Simulation summary

Calculations on N at the O position next to Zn at the In position in bixbyite In2O3 (most stable geometry for each charge state) with HSE06 hybrid DFT (remark: not checked against measurements) yield a transition level (4+/3+) above Ev of 0.86 eV.
Calculations on a C atom (bonded to O and 2 Co; one of 2 alike) of gaseous dicobalt octacarbonyl (Co2(CO)8) (isolated molecule) with r²SCAN+rVV10 yield a carbon–oxygen bond length of 1.16 Å, a shortest C–Co bond of 1.93 Å and a distance from C to its farthest bonded Co neighbor of 1.94 Å.
With HISS, we obtain for C on Si's site near the interface of pseudomorphic Si0.75Ge0.25 on Si(001) (2.0 Å into the Si from interface 1, at a site bonded to 4 Si) (remark: one site in one model; shallow levels aren't counted) a charge state with the lowest formation energy at every Fermi level in the Si0.75Ge0.25 gap of 0.00 e.
With binary-encounter-Bethe (BEB) theory on G0W0 levels//ωB97X-D3(BJ), we obtain for gaseous PbBr3 (name: lead tribromide) (remark: not checked against measurements; too low, as an outer core shell is left out) a total electron ionization cross section at 10 eV of 0.0448 Å², a total electron ionization cross section at 12 eV of 1.08 Å², a total electron ionization cross section at 15 eV of 4.46 Å², a total electron ionization cross section at 20 eV of 9.00 Å², a total electron ionization cross section at 30 eV of 14.2 Å² and a total electron ionization cross section at 50 eV of 17.2 Å².
With DFT (PBEsol), we obtain for the band of the C-H stretch of CH bonded to two C and Mg (5 modes per cell) at the reacting site after the step O-SiMe3* + MgCp2 → O-Mg(C5H5)* + Si(C5H5)Me3 (earlier: SiMe3(NMe2) binds at O-H and loses NMe2 as HNMe2) on Q³ α-cristobalite SiO2(101) surface (4.9 SiOH nm⁻²) (in-plane cell area of 1.6 nm²) (remark: not checked against measurements; the product may have lower forms; rough, from few k-points) a sum of the two in-plane components of the infrared intensity per cell of 6.2 km/mol.
Calculations on conversion of the ring species cyclo[CCCHCHCHCH]* to cyclo[CCCCHCHCH]* with release of H* onto Rh(100) with r²SCAN+rVV10//rev-vdW-DF2 (remark: not checked against measurements) yield a ΔrE for separately adsorbed species of 1.17 eV.
Calculations on an O atom (neighbours Ga at 1.87 Å (which has 4 O), Ga at 1.95 Å (4 O), Ga at 1.97 Å (5 O), In at 2.44 Å (6 O)) in amorphous indium-gallium oxide (2:1 In:Ga) (quenched sample no. 7, free of defects, convolved with a 1 eV broadening function, energies calibrated on the observed peak of ZnO) with r²SCAN with a full core hole (remark: such values missed their lab check; a learned potential made the glass) yield an O K-edge onset energy (σ = 0.25 Mb) of 532.92 eV, an O K-edge XAS centroid (528–548 eV) of 538.75 eV, an E_peak (O K-edge XAS, peak 1 of 2) of 535.3 eV and a hν at the 2nd of 2 O K-edge absorption maxima of 538.8 eV.
Calculations on an ordered monolayer of the thiol C18H38S (R-SH → RS* + ½ H2, R = octadecyl) on bare RuAl(110) (3.99 molecules per nm², 1 per cell) with rev-vdW-DF2 (remark: this kind of calculation missed its lab check; r2SCAN+rVV10's magnetism here may be an artefact; such tilts were far too large) yield a tail-group tilt (from surface normal) of 46 °.
Calculations on La at the B position in zinc-blende BP (space group F-43m) (1×10²⁰ defects per cm³ in the +1 charge state, 1 unpaired spin each, La displaced from the lattice site, without phonon-carrier scattering) with HSE06 (partly with r²SCAN force constants) + T-matrix and Boltzmann transport (remark: the same calculation in r2SCAN missed its lab check on dopants that give free carriers; leaves out scattering by the defect's spin or reorientation; rough, as its electronic state depends on the k-points) yield a lattice thermal conductivity κL at 300 K in the mass-only approximation for defect scattering of 142 W/(m·K) and a κ_lat at 300 K with the defect modeled as a pure force-constant perturbation of 140 W/(m·K).
Calculations on an F atom (bonded to Ta; one of 3 alike) of intact adsorbed TaF5 on amorphous HfO2 with 6.7 OH groups/nm² (0.84 nm⁻² coverage) with r²SCAN ΔSCF on r²SCAN+rVV10 geometries (remark: its lab check passed, but had no case like this; one small patch, and a learned potential made the glass) yield a F 1s core-level binding energy (CLBE, from the surface's pre-adsorption vacuum level, aligned to one measured peak) of 689.71 eV.
With r2SCAN meta-GGA, we obtain for wurtzite GaN with Zn on 37.5% of the cation sites and W on 12.5% of the cation sites (stress-free, one quasi-random Ga24Zn18W6N48 cell) (remark: the same calculation in HSE06 missed its lab check; a structure has almost no gap, so the k-mesh may be too coarse) a theoretical E_gap (counting any defect levels) of 0.12 eV.
Calculations on V_O–N complex near the a-ZrO2/a-SiO2 interface (0.3 Å from interface 1 on the amorphous ZrO2 side) with TASK (remark: one site in one model; a metastable level in HSE06; the passivant doesn't stay bonded at the defect; includes a wider rearrangement of the stack; an unsure charge correction; the same calculation in HSE06 missed its lab check) yield a (+5/+4) charge transition level above the a-ZrO2 VBM of 1.23 eV.
With r2SCAN meta-GGA, we obtain for an In atom (with a share of the trapped electrons; neighbours O at 2.05, 2.18 and 2.24 Å; nearest metal In at 2.69 Å; 2.12 Å from the defect) at an O vacancy holding one H (charge -1; as H on metal; the missing O was bonded to 4 In; nearest metals In at 1.8 Å, In at 2.1 Å, In at 2.5 Å, In at 2.5 Å and Ga at 3.4 Å) in amorphous In-Ga-Zn oxide (In:Ga:Zn = 4:1:1) (remark: such values missed their lab check, which had only other elements; a learned potential made the glass; it may ionize in a larger cell; metals trap two of the electrons, and in HSE06 such forms are almost never as stable as charge +1) a ¹¹⁵In C_Q of -405 MHz and a ηQ of 0.34.
With HSE06 ΔSCF on r²SCAN+rVV10 geometries, we obtain for an O atom (in CHO2; bonded to C, and to Ti of the surface; one of 2 alike) of reacted HCOOH (split into CHO2 (on Ti) and H (on O)) on bare TiO2 rutile (110) surface (0.87 nm⁻² coverage) (remark: not checked against measurements; other products may be lower) an EB(O 1s) − EB(O 1s, O bonded to C in HCOOH gas) of -0.75 eV.
Calculations on the gas-phase reaction Mo(MeCp)(CO)(NO) + SiF(OH)(OSiH3)2 → MoH(OSiF(OSiH3)2)(MeCp)(CO)(NO) (second reactant: a molecular model of a silanol beside a fluoride; surface modeled: silica) with PBE0-D3(BJ)//ωB97X-D3(BJ) (remark: not checked against measurements) yield a Δ‡H at 298 K (singlet PES, referenced to separated reactants) of -42.3 kJ mol⁻¹.
With LAK + Boltzmann transport with a constant mean free path, we obtain for Nb7B4C4 (space group Immm) (r2SCAN structure, axes a < b < c) (remark: the same calculation in r2SCAN missed its lab check; so anisotropic that a polycrystal's value can lie far from the mean) an ordinary Hall effect (OHE) coefficient in a weak a-axis magnetic field at 295 K (negative for electrons) of -6.91 ×10⁻¹⁰ m³/C, a weak-field ordinary Hall coefficient at 295 K with the magnetic field along the b axis of -6.76 ×10⁻¹⁰ m³/C, an ordinary Hall coefficient R0 in the low-field limit (T = 295 K, H ∥ c, negative for electrons) of -2.61 ×10⁻¹⁰ m³/C and a directional mean of the ordinary Hall coefficient for ωcτ ≪ 1 at 295 K (RH < 0 for electrons) of -5.43 ×10⁻¹⁰ m³/C.
Calculations on a Ni atom (bonded to 4 C, and to 3 Ru of the surface) of intact adsorbed NiCp2 on Ru(0001), with a quarter layer of O in hcp hollows (2×2) (coverage 0.99 per nm²) with PBEsol ΔSCF on r²SCAN+rVV10 geometries (remark: not checked against measurements; partly dissociated, with a bond stretched by over 18%; less sure for a transition metal in a compound) yield a shift in Ni 2p3/2 core ionisation energy (binding energy plus adsorbate-free surface work function) relative to nickel attached to 4 C in Ni(CO)4 gas of -4.65 eV.
Calculations on a Ga atom (bonded to 5 O; 3.90 Å from the defect) at interstitial H (charge -1; as H on metal; nearest metals Ga at 1.6 Å, Ga at 1.6 Å, Ga at 2.5 Å, Ga at 3.1 Å and Ga at 3.3 Å) in a-InGaZnO (In:Ga:Zn = 1:4:1) with r2SCAN meta-GGA (remark: not checked against measurements; a learned potential made the glass; usually not the lowest form at this charge; includes a lasting rearrangement of the glass; without the cell's charged background, about 0.2 eV higher per unit of positive charge; with the core hole its sign may differ) yield a Ga 1s binding energy shift in the initial-state approximation, relative to the Ga mean in the pristine film of 0.18 eV and a Ga 1s binding energy shift in the initial-state approximation, relative to the same atom without the defect of 0.13 eV.
Calculations on Au at the Zr position in monoclinic ZrO2 (space group P21/c) (charge -2, spin 1/2, about C1 symmetry, nucleus: O with 2 Zr at 2.00 to 2.09 Å and 1 Au at 2.08 Å, 2.08 Å from the atom with the most spin) with DD-PBE0 on HSE06 geometries yield an a_iso(¹⁷O) of -70.5 MHz, an A_dip(¹⁷O) (A∥ = A_iso + 2A_dip) of -17.7 MHz, a ¹⁷O quadrupole coupling constant of -3.66 MHz and a Voronoi spin population of the atom of 0.110 electrons.
With PBEsol with a finer k-mesh on r²SCAN+rVV10 geometries, we obtain for a shorted capacitor of wurtzite Ga0.67Sc0.33N (0001) between B-ended TiB2(0001) electrodes (8 cation planes thick, ordered alloy with zigzag chains of the rarer cation, AlB2-type TiB2 strained to fit the film, single domain) (remark: the same calculation in r2SCAN+rVV10 missed its lab check; the electrode is strained by up to 5.3%; an electrode reconstructed; an interface reacted; includes any change in the interface's bonding) a change in electron barrier height on polarisation reversal (pointing away from the electrode minus towards it) of -0.80 eV.
Calculations on β-Ga2O3 (C2/m) with Y on 8.33% of the Ga sites (3.2×10²¹ cm⁻³) (periodic array of neutral dopants, site beside 6 O, at the undoped r2SCAN lattice, no spin-orbit coupling) with TASK on r²SCAN geometries (remark: not checked against measurements) yield a cell volume times rms matrix element of the dopant potential between conduction states separated by 0.87 Å⁻¹ and lying 1.74 eV from the band edge of 33 eV Å³.
With r²SCAN on HSE06 geometries, we obtain for Mn at the Ga position next to the Ga vacancy in GaN (charge 0, spin 5/2, about Cs symmetry, nucleus: Ga with 4 N at 1.92 to 1.95 Å, 5.54 Å from the atom with the most spin, mean of 2 alike) (remark: may be spin-contaminated; the isotropic part lacks core polarization; in a test radical the isotropic part was over 25% off the all-electron value) a gallium-69 contact hyperfine constant of -20.5 MHz and a dipolar hyperfine coupling T(⁶⁹Ga) (A∥ = A_iso + 2T) of -0.13 MHz.
With HSE06 hybrid DFT, we obtain for Sc at the Mg position next to the Mg vacancy in MgO (charge 0, spin 1/2, about Cs symmetry, nucleus: O with 5 Mg at 2.00 to 2.06 Å, 3.06 Å from the atom with the most spin) (remark: HSE06, which gave the structure, may spread the hole too far) an integrated p spin density inside the atomic PAW sphere of 0.031 electrons.
With PBEsol ΔSCF on HSE06+D3(BJ) geometries, we obtain for a W atom (bonded to 5 Se at 2.50 to 2.52 Å; 2.6 Å from the defect's centre; 3.1 Å into the monolayer WSe2 from the other interface) at a Se vacancy (charge -1; spin moment 1 μB; 1.6 Å into the monolayer WSe2 from the interface) in a stack of a-HfO2/ML-WSe2 (remark: atoms' shifts narrowly missed their lab check; one small model of the interface) a W 4f initial-state shift referenced to the same atom without the defect of -0.61 eV and a final-state component of the W 4f CLS vs. the same atom in the defect-free cell of -0.04 eV.
Calculations on the reaction Cu(CF3COO)* → Cu vacancy + Cu(CF3COO)(g) at a top Cu atom (originally bonded to 3 Cl) on CuCl(110) surface (surface area of 1.60 nm² per cell) with HSE06-D3(BJ)//r²SCAN+rVV10 (remark: not checked against measurements; the whole slab distorted, so it may not be the real surface) yield an E_des of the etch product of 2.53 eV.
Calculations on ZrO2:(Si,Ce) in the polar Pca2₁ phase, on 3.12% and 3.12% of cation sites respectively (fully relaxed, one Zr30SiCeO64 special quasirandom structure (SQS), single-domain, x_1 along the long axis and x_3 along P, with P referenced to fluorite) with HSE06 hybrid DFT (remark: not checked against measurements; uncertain, as one strain is very soft) yield a piezoelectric coefficient d33 of -2.1 pm/V, a piezoelectric coefficient d31 of -6.1 pm/V, a piezoelectric coefficient d32 of -2.6 pm/V, a piezoelectric coefficient d15 of -7.7 pm/V and a piezoelectric coefficient d24 of 11.1 pm/V.
With ωB97M-V//r²SCAN+rVV10, we obtain for the etch reaction NiCl2(s) + 2 NH3(g) → Ni(NH2)2(g) + 2 HCl(g) of periodic bulk crystal of NiCl2 (space group R-3m) (remark: only r2SCAN+rVV10 has a lab check's verdict; another spin state is close in energy) an overall reaction energy per atom removed of 4.75 eV.
Calculations on dissociation of adsorbed Si3H8 into adsorbed SiH3SiH2SiH2 and adsorbed H on Ni-terminated δ-Ni2Si(100), axes ordered b < a < c, at a CH2CHCH2 precoverage of 2.9 nm⁻² (in-plane cell area 1.05 nm²) with optB88-vdW//rev-vdW-DF2 (remark: the same calculation in rev-vdW-DF2 missed its lab check on clean surfaces' barriers; the layer rearranges into a higher form than its reference, and a lower one may exist) yield an energy of the activated complex relative to the reactant in the gas phase of -1.52 eV and an ETS(covered) − ETS(clean), both relative to the gas phase of 1.67 eV.
With PBEsol on rescaled r²SCAN geometries, we obtain for a freestanding (111) thin film (t = 3.04 nm) of cubic ZrN (space group Fm-3m) (23-atomic-layer slab with two Zr-terminated surfaces) (remark: this method missed its lab check on elements' work functions) a Φ of 4.47 eV.
With DFT (PBEsol), we obtain for the Ruddlesden-Popper phase Ca4Hf3O10 (film orientation: (001), biaxial strain: +2%, SG: P21/c) (remark: not checked against measurements; the Ruddlesden-Popper cell can't hold tilts that may lower it) a lowest Γ-point optical phonon frequency (34-atom cell, no LO-TO splitting) of 61 cm⁻¹ and a highest optic-mode wavenumber at the Brillouin-zone centre (cell of 34 atoms, LO–TO splitting omitted) of 758 cm⁻¹.
With r²SCAN+rVV10, we obtain for the ligand transfer F* + GaCl3 → Cl* + GaFCl2, which hands Cl to a top Al atom (originally bonded to 4 F and 2 O) on amorphous-phase AlOF (surface area of 1.39 nm² per cell) (remark: one site of one small amorphous model; the starting site has a lower form) a zero-point correction to the adsorption energy before reaction of 0.03 eV and a change in zero-point energy from the separated reactants to the separated products of -0.01 eV.
With HISS, we obtain for Os at the Sn position in rutile SnO2 (space group P42/mnm) (total magnetic moment 1 μB for q = +3 and 0 μB for q = +2) (remark: such barriers missed their lab check, and real ones can be far lower) a classical barrier to electron trapping by the defect in charge state +3, from configuration-coordinate curves of 2.21 eV, a Marcus electron-capture barrier, q = +3 of 2.35 eV, an Eb,p (classical, CC diagram, q = +2 before capture) of 0.06 eV and a nonradiative hole capture barrier in the Marcus approximation, charge state +2 before capture of 0.06 eV.